DFT results

Task: estimate the GGA-PBEsol result for NaAg7O4 (R-3m).
Answer: E_f -0.23 eV atom⁻¹

Task: estimate the optB88-vdW result for Al6PAs3Sb2 (P3m1).
Answer: CBM effective mass 0.14 m_e

Q: What does DFT-LDA give for CSi5 (P3m1)?
A: The DOS near EF (about ±0.2 eV) is 0.113 states/eV per atom.

Task: estimate the GGA-PBE result for gray antimony (Sb) (+1.5% [0001] uniaxial strain, lateral dimensions fixed) (remark: doubtful: the k-mesh, or the interpolation on it, may be too coarse).
Answer: DOS near EF (about ±0.2 eV) 0.068 states/eV per atom

Q: What does DFT-LDA give for Pb3TiZr2O9 (Cmmm) (at 12 GPa) (remark: doubtful)?
A: The harmonic mean of the directional hole effective masses is 0.398 m_e.

Task: estimate the SevenNet-0 (machine-learned potential) result for ordered NiGe0.5Si0.5 (P21/m) (uniaxially strained by -1% along [010]).
Answer: atomic volume 12.9 Å³/atom

Task: estimate the WC result for rock-salt lanthanum monotelluride.
Answer: DOS near EF (about ±0.2 eV) 0.684 states/eV per atom, average band velocity magnitude at EF 6.498 10⁵ m/s, polycrystalline shear modulus in the Voigt-Reuss-Hill approximation 23.98 GPa, polycrystalline Young's modulus (Hill) 63.78 GPa, c11 162.2 GPa and c12 12.67 GPa

Q: What does PBE+D3(BJ) give for VSClBr (Imm2)?
A: The calculated band gap Eg is 0.00 eV.

Task: estimate the GGA-PBEsol result for CdZnS2 (P3m1) (-1% biaxial strain in the (0001) plane) (remark: doubtful).
Answer: average high-frequency dielectric constant 6.199 and static refractive index n(0) averaged over directions 2.490

Q: What does CHGNet 0.3.0+D3(BJ) (machine-learned potential) give for HfGeTi2O8 (P2) (under biaxial strain of +2.4% in the (001) plane, other dimensions fixed)?
A: The strain energy is 18.57 meV atom⁻¹ and the mean biaxial stress (tension positive) is 9.647 GPa.

Q: What does PET-OMat-S (machine-learned potential) give for Ru3Co6Cu5 (P3m1) (uniaxially strained by -0.5% along [0001])?
A: The atomic volume is 11.9 Å³/atom.

Task: estimate the PW91 result for L12 TaCo3.
Answer: bulk modulus 254 GPa